Computed values

Within GGA-PBEsol, Sc7Cl12 (R-3) is found to have a density of states within about 0.4 eV of the Fermi energy of 0.711 states/eV per atom.